{"formula": "boron carbide", "sg": "Cm, no. 8", "case": "Ta interstitial (Ta_{i})", "xc": "r2SCAN", "distance from the Ta atom to its nearest neighbour, C (charge +3) [Å]": 1.97, "distance from the Ta atom to its nearest neighbour, C (charge +1) [Å]": 2.00, "distance from the Ta atom to its nearest neighbour, B (charge 0) [Å]": 2.01, "distance from the Ta atom to its nearest neighbour, B (charge -1) [Å]": 2.07, "distance from the Ta atom to its nearest neighbour, B (charge -3) [Å]": 2.04}